{"compound": "free-standing slab model of the anatase (I41/amd) TiO₂ (112) surface containing 6 cation layers", "system": "H₂O uptake: 2 per 29 Å² per face", "method": "r²SCAN+rVV10", "remark": "not checked against measurements", "avg. bond length (cation layer no. 1 from the surface, top/bottom avg.) [Å]": 1.919, "avg. bond length (cation layer no. 2 from the surface, top/bottom avg.) [Å]": 1.942, "avg. bond length (cation layer no. 3 from the surface, top/bottom avg.) [Å]": 1.945}
{"compound": "tetragonal BaIr₂B₂", "space_group": "I4/mmm", "system": "r2SCAN-optimized geometry", "method": "HSE06 + Boltzmann transport with a constant mean free path", "remark": "the same calculation in r2SCAN missed its lab check", "ordinary Hall effect (OHE) coefficient in a weak a-axis magnetic field at 295 K (negative for electrons) [×10⁻¹⁰ m³/C]": -13.1, "initial slope dρ_H/dB of the ordinary Hall resistivity at 295 K for B ∥ c (negative if electron-like) [×10⁻¹⁰ m³/C]": 14.4, "295 K ordinary Hall coeff. (low field, avg. over directions, − for electrons, + for holes) [×10⁻¹⁰ m³/C]": -3.92}
{"compound": "hexagonal ZnO", "space_group": "P6₃mc", "system": "growth-type intrinsic stacking fault (I1) on (0001), 2% in-plane biaxial tension (strain)", "method": "HSE06 on r²SCAN geometries", "remark": "not checked against measurements", "planar fault energy [mJ/m²]": 58.8}
{"compound": "the gas-phase dissociation CoF2(NH2) → CoF(NH2) + F", "method": "B2GP-PLYP-D3(BJ)//ωB97X-D3(BJ)", "remark": "not checked against measurements", "energy required to break the bond at T = 0 K [eV]": 3.23}